evGW0@r2SCAN predicts that SrGeSO6 (P312) has a calculated band gap of 6.79 eV.